Relaxed structures from a DFT study of Bi on As's site at the As core of the 90° Shockley partial in GaAs (F-43m)

They can include metastable forms and reference structures, such as a clean host or a free molecule. Learned potentials proposed many of the starting structures, and made any amorphous part.

The defect in the dipole's cell (As287BiGa288, charge -2), relaxed in r2SCAN:
576
Lattice="19.6274 -19.6999 0.0151 21.968 19.6999 -0.0305 0 0 16.0337" pbc="T T T"
Ga 22.718 -15.997 0.01
As 22.62 -13.541 0.009
Ga 17.995 -12.713 0.011
Ga 24.9 -12.68 0.004
As 10.974 -10.262 0.016
As 17.965 -10.253 0.01
As 24.869 -10.241 0.006
Ga 20.284 -9.436 0.01
As 20.315 -6.981 0.015
As 27.179 -7.008 0.009
Ga 22.63 -6.155 0.013
Ga 29.478 -6.227 0.022
Ga 8.594 -6.115 0.014
Ga 15.698 -6.143 0.004
As 29.497 -3.798 0.018
As 8.503 -3.658 0.016
As 15.824 -3.687 0.002
As 22.74 -3.703 0.02
Ga 3.814 -2.864 0.009
Ga 18.184 -2.874 0.01
Ga 25.054 -2.865 0.008
As 18.519 -0.43 0.01
As 25.305 -0.422 0.038
Ga 1.124 0.416 0.018
Ga 20.84 0.415 0
As 28.124 2.813 0.011
As 35.433 2.821 -0.008
As 21.14 2.865 0.008
As 14.357 2.998 -0.004
Ga 30.536 3.557 0.048
Ga 16.641 3.744 0.006
Ga 23.477 3.695 0.009
Ga 37.741 3.705 -0.019
As 30.59 6.069 0.008
As 16.713 6.178 0.006
As 23.584 6.156 0.005
Ga 32.923 6.94 -0.011
Ga 19.006 6.987 0.001
Ga 25.914 6.974 0.009
As 12.132 9.416 -0.015
As 19.025 9.434 -0.003
As 25.946 9.437 -0.002
Ga 14.432 10.206 0.017
Ga 21.322 10.262 -0.009
Ga 28.272 10.261 0.003
As 14.406 12.64 0.043
As 21.283 12.717 -0.019
As 28.246 12.727 -0.012
Ga 16.686 13.472 -0.022
Ga 23.584 13.543 -0.018
Ga 31.814 -3.176 0.114
As 3.462 -0.413 0.077
Ga 7.91 0.4 0.058
Ga 13.881 0.617 0.276
Bi 32.221 -0.556 0.5
Ga 11.639 0.611 1.308
As 34.748 -0.586 1.77
Ga 12.175 -6.051 1.943
As 12.237 -3.568 1.855
As 10.966 2.933 1.9
Ga 8.704 7.015 1.95
As 16.982 -16.819 2.003
Ga 19.282 -15.986 2.012
As 19.169 -13.533 2.012
As 26.045 -13.504 1.992
Ga 14.46 -12.751 2.012
Ga 21.473 -12.714 2.012
As 14.46 -10.266 2.008
As 21.437 -10.26 2.012
As 28.306 -10.256 1.993
Ga 30.618 -9.504 2.005
Ga 9.812 -9.392 2.023
Ga 16.794 -9.437 2.016
Ga 23.739 -9.429 2.014
As 30.608 -7.083 2.009
As 16.832 -6.969 2.024
As 23.763 -6.98 2.016
As 9.826 -6.898 2.014
Ga 19.168 -6.157 2.021
Ga 26.069 -6.164 2.011
As 5.029 -3.667 2.021
As 19.288 -3.699 2.032
As 26.153 -3.712 2.012
Ga 35.116 -2.994 1.982
Ga 21.623 -2.865 2.023
Ga 28.461 -2.907 2.023
Ga 14.679 -2.812 1.986
As 21.881 -0.413 2.042
As 28.646 -0.44 1.987
Ga 17.491 0.404 2.043
Ga 24.208 0.43 2.02
Ga 39.309 0.428 1.968
As 4.238 2.873 1.999
As 17.715 2.86 2.011
As 24.615 2.871 2.021
Ga 34.139 3.558 2.002
Ga 20.019 3.691 2.016
Ga 26.998 3.672 2.019
Ga 6.491 3.756 1.962
Ga 13.21 3.819 1.974
As 20.129 6.148 2.007
As 27.077 6.144 2.016
As 34.09 6.066 1.989
As 13.27 6.238 2.004
Ga 29.431 6.934 2.02
Ga 15.577 6.978 2.009
Ga 22.439 6.982 2.008
As 15.585 9.411 2.015
As 22.474 9.442 1.999
As 29.46 9.428 2.004
Ga 17.873 10.238 2.001
Ga 24.787 10.272 2
As 17.836 12.684 1.99
As 24.763 12.733 1.99
Ga 20.12 13.522 1.986
Ga 27.08 13.572 1.995
As 20.015 15.973 1.97
Ga 22.292 16.815 1.973
As 21.989 19.273 1.983
Ga 32.9 -6.303 2.097
Ga 7.347 -2.789 2.062
As 15.201 -0.402 2.067
Ga 4.657 0.426 2.065
As 31.665 2.8 2.133
As 32.867 -3.879 2.173
As 7.039 -0.335 2.204
Ga 30.866 0.465 2.533
As 11.751 -0.361 3.637
Ga 35.758 0.4 3.832
Ga 11.189 -2.75 3.916
As 38.131 -0.429 3.915
Ga 9.856 3.805 3.929
As 9.846 6.235 3.946
As 20.44 -16.823 4.015
Ga 22.73 -15.993 4.021
As 15.674 -13.543 4.01
As 22.618 -13.543 4.016
Ga 17.995 -12.719 4.013
Ga 24.909 -12.718 4.011
As 10.977 -10.26 4.022
As 17.968 -10.26 4.015
As 24.864 -10.273 4.014
Ga 27.16 -9.473 4.003
Ga 13.299 -9.389 4.004
Ga 20.287 -9.441 4.016
As 20.322 -6.985 4.019
As 27.155 -7.042 4.013
As 13.318 -6.9 3.985
Ga 29.466 -6.329 4.01
Ga 22.636 -6.154 4.019
Ga 15.674 -6.112 4.027
Ga 8.672 -6 4.024
As 29.441 -3.916 4.006
As 36.244 -3.772 3.998
As 22.747 -3.701 4.022
As 15.767 -3.646 4.04
As 8.7 -3.492 4.03
Ga 3.79 -2.875 4.014
Ga 18.149 -2.856 4.035
Ga 25.063 -2.877 4.018
As 3.456 -0.42 4.018
As 25.288 -0.422 4.031
Ga 1.141 0.422 3.996
Ga 27.594 0.385 3.984
As 35.422 2.846 3.98
As 14.282 2.868 3.963
As 21.142 2.869 4.025
As 7.572 3 3.992
Ga 16.581 3.673 4.009
Ga 23.477 3.706 4.02
Ga 37.749 3.697 3.969
As 16.685 6.126 4.01
As 23.592 6.168 4.014
Ga 32.933 6.944 4.002
Ga 12.138 7.017 4.007
Ga 18.984 6.955 4.009
Ga 25.923 6.995 4.012
As 12.131 9.44 4.012
As 19.015 9.408 4.001
As 25.967 9.465 4.004
Ga 14.445 10.183 4.028
Ga 21.312 10.247 4.003
Ga 28.299 10.303 4
As 21.277 12.702 3.991
As 28.306 12.788 3.992
Ga 16.694 13.481 4.002
Ga 23.576 13.532 3.991
As 23.465 15.986 3.979
Ga 18.859 16.816 3.965
As 18.479 -0.411 4.105
Ga 14.049 0.394 4.055
Ga 20.814 0.42 4.071
As 28.13 2.823 4.05
Ga 30.548 3.642 4.128
As 30.581 6.123 4.068
As 14.433 12.606 4.053
Ga 31.66 -3.053 4.169
Ga 8.075 0.613 4.291
As 31.101 -0.653 4.745
Ga 10.31 0.603 5.332
As 28.833 -0.618 5.837
As 34.818 -0.47 5.869
Ga 39.274 0.417 5.928
As 10.939 2.926 5.911
As 16.962 -16.826 6.008
Ga 19.27 -15.997 6.017
As 19.161 -13.54 6.021
As 26.044 -13.5 6.029
Ga 14.504 -12.704 6.015
Ga 21.468 -12.721 6.022
As 21.431 -10.266 6.023
As 28.31 -10.255 6.008
As 14.482 -10.235 6.005
Ga 30.613 -9.477 6.031
Ga 9.814 -9.39 6.026
Ga 16.813 -9.424 6.018
Ga 23.733 -9.439 6.017
As 16.851 -6.965 6.016
As 23.755 -6.991 6.024
As 30.605 -7.05 6.037
As 9.825 -6.899 6.027
Ga 19.185 -6.153 6.024
Ga 26.062 -6.196 6.023
Ga 12.171 -6.052 6.009
As 26.123 -3.753 6.03
As 5.003 -3.697 6.01
As 19.311 -3.699 6.025
As 12.223 -3.565 6.009
Ga 28.426 -3.026 6.007
Ga 21.649 -2.866 6.033
Ga 35.085 -2.935 5.977
Ga 7.308 -2.809 6.013
As 4.234 2.88 6.014
As 17.691 2.858 6.024
As 24.61 2.882 6.032
Ga 13.23 3.714 5.977
Ga 20.009 3.684 6.024
Ga 26.973 3.697 6.026
Ga 34.235 3.681 6.018
Ga 6.498 3.761 6.021
As 20.122 6.144 6.018
As 34.153 6.15 6.002
As 13.256 6.162 5.997
As 27.071 6.163 6.023
Ga 15.56 6.943 6.014
Ga 8.709 7.009 5.968
Ga 22.434 6.975 6.017
Ga 29.41 6.992 6.043
As 15.585 9.378 6.022
As 22.47 9.433 6.008
As 29.45 9.466 6.018
Ga 17.873 10.216 6.005
Ga 24.784 10.259 6.008
As 17.847 12.661 5.993
As 24.753 12.718 5.996
Ga 20.123 13.526 5.992
Ga 27.067 13.549 5.991
As 20.02 15.983 5.972
Ga 22.297 16.826 5.981
As 21.998 19.287 5.969
Ga 32.905 -6.294 6.055
As 32.874 -3.863 6.095
Ga 14.633 -2.782 6.067
As 6.756 -0.399 6.095
As 21.957 -0.417 6.05
Ga 4.479 0.417 6.054
Ga 17.303 0.415 6.1
Ga 24.274 0.435 6.054
As 31.907 2.823 6.108
As 14.912 -0.332 6.213
Ga 32.568 0.426 6.343
As 10.2 -0.385 7.639
Ga 10.812 -2.773 7.915
Ga 35.918 0.363 7.877
Ga 9.87 3.775 7.931
As 20.433 -16.824 8.024
Ga 22.722 -15.992 8.027
As 15.678 -13.535 8.022
As 22.625 -13.535 8.026
Ga 17.998 -12.711 8.027
Ga 24.906 -12.672 8.021
As 10.979 -10.25 8.033
As 17.969 -10.249 8.027
As 24.88 -10.23 8.023
Ga 13.312 -9.415 8.013
Ga 20.289 -9.432 8.029
Ga 27.185 -9.426 8.013
As 20.326 -6.974 8.032
As 27.205 -6.982 8.028
As 13.352 -6.941 7.992
Ga 29.514 -6.193 8.043
Ga 8.594 -6.112 8.032
Ga 15.701 -6.139 8.023
Ga 22.645 -6.147 8.034
As 36.244 -3.794 7.962
As 8.502 -3.656 8.034
As 15.828 -3.684 8.021
As 22.768 -3.69 8.039
As 29.564 -3.743 8.043
Ga 3.815 -2.863 8.027
Ga 18.19 -2.869 8.034
Ga 25.096 -2.863 8.044
As 18.528 -0.426 8.039
As 25.485 -0.418 7.984
As 38.233 -0.438 7.954
Ga 1.126 0.418 8.035
Ga 20.854 0.416 8.044
Ga 27.877 0.41 7.997
As 35.443 2.814 8.002
As 7.628 2.882 8.002
As 21.141 2.867 8.033
As 28.182 2.856 8.001
As 14.355 2.999 8.015
Ga 16.639 3.745 8.027
Ga 23.477 3.7 8.039
Ga 37.749 3.702 7.994
As 30.596 6.116 8.026
As 9.839 6.209 7.967
As 16.712 6.177 8.024
As 23.582 6.159 8.027
Ga 12.137 6.986 7.998
Ga 19.004 6.989 8.021
Ga 25.913 6.973 8.032
Ga 32.936 6.958 8.007
As 12.131 9.416 8.01
As 19.026 9.435 8.016
As 25.946 9.437 8.018
Ga 14.439 10.183 8.018
Ga 21.322 10.263 8.011
Ga 28.267 10.272 8.024
As 14.42 12.61 8.033
As 21.285 12.717 8
As 28.244 12.734 8.007
Ga 16.692 13.464 7.986
Ga 23.586 13.545 8.001
As 23.48 15.999 7.988
Ga 18.86 16.799 7.973
As 3.464 -0.412 8.095
Ga 7.911 0.401 8.076
Ga 30.589 3.627 8.064
Ga 31.884 -3.027 8.152
Ga 13.875 0.619 8.298
As 32.454 -0.634 8.56
Ga 11.636 0.613 9.328
As 34.709 -0.622 9.752
As 12.237 -3.566 9.872
As 10.964 2.934 9.918
As 16.982 -16.819 10.018
Ga 19.283 -15.985 10.028
As 19.171 -13.531 10.028
As 26.046 -13.5 10.01
Ga 14.469 -12.743 10.028
Ga 21.476 -12.709 10.029
As 14.467 -10.259 10.024
As 21.444 -10.254 10.029
As 28.305 -10.25 10.014
Ga 30.611 -9.489 10.027
Ga 9.815 -9.386 10.041
Ga 16.801 -9.431 10.033
Ga 23.747 -9.42 10.031
As 30.6 -7.064 10.042
As 16.841 -6.963 10.041
As 23.78 -6.969 10.034
As 9.827 -6.894 10.031
Ga 19.18 -6.15 10.039
Ga 26.088 -6.147 10.034
Ga 12.176 -6.048 9.961
As 5.027 -3.666 10.041
As 19.31 -3.691 10.048
As 26.201 -3.694 10.044
Ga 35.127 -3.033 9.981
Ga 21.653 -2.856 10.045
Ga 14.679 -2.809 10.003
As 21.988 -0.41 10.04
As 28.826 -0.436 10.044
Ga 24.367 0.414 10.031
Ga 39.292 0.427 9.97
As 4.238 2.875 10.017
As 17.714 2.864 10.031
As 24.646 2.868 10.03
Ga 34.149 3.571 10.002
Ga 20.019 3.696 10.036
Ga 6.491 3.759 9.98
Ga 13.208 3.82 9.992
As 27.091 6.132 10.027
As 34.104 6.077 10.002
As 13.269 6.238 10.022
As 20.128 6.152 10.026
Ga 8.703 7.02 9.968
Ga 15.577 6.977 10.026
Ga 22.437 6.984 10.03
Ga 29.434 6.953 10.042
As 15.585 9.408 10.028
As 22.473 9.443 10.019
As 29.46 9.441 10.021
Ga 17.871 10.24 10.018
Ga 24.787 10.272 10.019
As 17.834 12.686 10.007
As 24.762 12.733 10.009
Ga 20.118 13.523 10.002
Ga 27.078 13.573 10.016
As 20.011 15.974 9.984
Ga 22.288 16.816 9.988
As 21.978 19.274 9.992
Ga 32.909 -6.349 10.069
As 32.91 -3.947 10.126
Ga 28.521 -2.89 10.067
Ga 7.347 -2.788 10.081
As 15.199 -0.4 10.084
Ga 4.658 0.427 10.082
Ga 17.488 0.407 10.062
As 31.714 2.8 10.092
Ga 27.028 3.653 10.052
As 7.04 -0.334 10.222
Ga 31.15 0.399 10.29
As 11.748 -0.361 11.655
Ga 11.188 -2.75 11.933
As 38.127 -0.432 11.919
Ga 35.745 0.394 11.866
Ga 9.855 3.806 11.946
As 20.439 -16.821 12.032
Ga 22.73 -15.99 12.038
As 15.675 -13.545 12.027
As 22.621 -13.538 12.033
Ga 17.996 -12.718 12.03
Ga 24.912 -12.709 12.029
As 10.981 -10.258 12.038
As 17.972 -10.258 12.032
As 24.873 -10.261 12.032
Ga 13.302 -9.385 12.02
Ga 20.292 -9.436 12.033
Ga 27.168 -9.448 12.023
As 20.333 -6.98 12.036
As 27.174 -7.014 12.038
As 13.321 -6.896 12
Ga 29.471 -6.237 12.043
Ga 15.678 -6.109 12.042
Ga 22.649 -6.143 12.037
Ga 8.672 -6.001 12.042
As 36.238 -3.767 12.023
As 22.78 -3.691 12.04
As 8.699 -3.493 12.047
Ga 3.786 -2.874 12.031
Ga 18.156 -2.852 12.045
As 3.452 -0.419 12.031
Ga 1.136 0.423 12.006
As 35.413 2.844 11.991
As 14.281 2.868 11.979
As 21.154 2.867 12.033
As 7.572 3.001 12.009
Ga 16.578 3.679 12.027
Ga 23.494 3.694 12.035
Ga 37.743 3.691 11.984
As 16.682 6.133 12.031
As 9.845 6.236 11.963
As 23.598 6.16 12.026
Ga 32.939 6.947 12.013
Ga 12.136 7.021 12.023
Ga 18.981 6.959 12.028
Ga 25.93 6.984 12.026
As 12.129 9.444 12.027
As 19.011 9.412 12.02
As 25.97 9.457 12.017
Ga 14.445 10.182 12.04
Ga 21.308 10.249 12.021
Ga 28.3 10.301 12.022
As 21.272 12.705 12.009
As 28.306 12.787 12.012
Ga 16.687 13.485 12.016
Ga 23.572 13.533 12.008
As 23.459 15.987 11.996
Ga 18.855 16.813 11.981
As 29.521 -3.822 12.069
As 15.773 -3.643 12.053
Ga 31.81 -3.033 12.098
Ga 25.104 -2.856 12.055
As 18.507 -0.409 12.103
As 25.44 -0.415 12.056
Ga 14.046 0.395 12.07
Ga 20.855 0.415 12.056
As 28.169 2.819 12.073
Ga 30.566 3.627 12.1
As 30.595 6.114 12.062
As 14.43 12.601 12.055
Ga 27.822 0.342 12.166
Ga 8.074 0.613 12.309
As 31.469 -0.689 12.357
Ga 10.309 0.604 13.35
As 34.899 -0.465 13.946
Ga 39.274 0.418 13.941
As 10.939 2.927 13.927
As 16.955 -16.826 14.026
Ga 19.265 -15.997 14.034
As 19.16 -13.54 14.038
As 26.044 -13.5 14.046
Ga 14.505 -12.702 14.03
Ga 21.468 -12.718 14.039
As 21.434 -10.262 14.04
As 28.308 -10.255 14.023
As 14.483 -10.233 14.02
Ga 30.609 -9.468 14.044
Ga 9.815 -9.395 14.043
Ga 16.814 -9.423 14.033
Ga 23.736 -9.428 14.033
As 16.851 -6.965 14.031
As 23.765 -6.978 14.043
As 9.826 -6.902 14.043
Ga 19.186 -6.153 14.037
Ga 26.072 -6.156 14.042
Ga 12.171 -6.053 14.025
As 5.001 -3.698 14.027
As 19.311 -3.7 14.035
As 12.224 -3.566 14.024
Ga 21.649 -2.867 14.038
Ga 35.081 -2.936 14.016
Ga 7.306 -2.81 14.029
Ga 28.467 -2.825 14.045
As 21.964 -0.42 14.044
Ga 24.288 0.42 14.035
Ga 32.632 0.487 14.026
As 4.233 2.879 14.03
As 17.693 2.859 14.036
As 24.625 2.872 14.043
Ga 13.23 3.715 13.993
Ga 20.013 3.681 14.032
Ga 26.994 3.691 14.048
Ga 34.227 3.69 14.031
Ga 6.497 3.761 14.038
As 20.124 6.142 14.03
As 13.256 6.163 14.011
As 27.076 6.159 14.037
As 34.156 6.156 14.017
Ga 8.708 7.01 13.983
Ga 15.557 6.955 14.036
Ga 22.438 6.971 14.028
As 15.577 9.394 14.048
As 22.47 9.431 14.022
As 29.456 9.448 14.032
Ga 17.868 10.223 14.024
Ga 24.785 10.256 14.021
As 17.838 12.668 14.014
As 24.752 12.715 14.011
Ga 20.116 13.529 14.01
Ga 27.066 13.548 14.009
As 20.012 15.985 13.993
Ga 22.291 16.826 13.998
As 21.999 19.287 13.98
As 30.6 -7.044 14.05
Ga 32.91 -6.306 14.067
As 32.883 -3.893 14.094
As 26.18 -3.715 14.058
Ga 14.635 -2.782 14.08
As 29.01 -0.466 14.133
As 6.754 -0.4 14.111
Ga 4.476 0.417 14.069
Ga 17.312 0.415 14.099
As 31.896 2.848 14.081
Ga 29.421 6.966 14.053
As 14.919 -0.333 14.222
As 10.199 -0.386 15.656
Ga 10.813 -2.774 15.931
Ga 27.647 0.354 15.932
Ga 35.973 0.385 15.941
Ga 9.871 3.775 15.947
As 20.43 -16.826 16.04
As 15.675 -13.534 16.04
Ga 13.306 -9.422 16.029
Ga 27.171 -9.444 16.028
As 13.349 -6.947 16.008
As 36.235 -3.788 16.003
As 38.27 -0.434 15.982
As 7.628 2.882 16.017
As 9.84 6.209 15.982
Ga 12.139 6.986 16.012
As 23.479 15.998 16.003
Ga 18.856 16.801 16.001
